Calculated properties

Within optB88-vdW//r²SCAN+rVV10, the reaction Ru(chd)(CO)3 → C9H7O3Ru* + H* (by C-H scission, on the surface's metal atoms; Ru(chd)(CO)3 = tricarbonyl(1,3-cyclohexadiene)ruthenium) at a full inhibitor layer of ethanol (bound by EtOH → C2H5O* + ½ H2; 6.7 per nm²) on clean TiN(100) (slab cell with a surface area of 1.78 nm²) (remark: not checked against measurements; from a constrained structure, not a true saddle) is found to have an E_TS relative to the separated reactants of 3.12 eV and a TS energy on the inhibited surface relative to that on the uninhibited surface, each at its best site of 3.28 eV.

Tetrakis(dimethylamido)hafnium adsorbed on a full inhibitor layer of benzenethiol (bound by PhSH → C6H5S* + ½ H2; 1.9 per nm²) on bare Ru(0001) (1.57 nm² cell, gas at 10 Pa) was studied in transition-state theory on r²SCAN+rVV10 (remark: not checked against measurements; with estimated vibrations), where its base-10 logarithm of the equilibrium fractional coverage of the intact adsorbate at 250 °C, without reactions equals -7.4.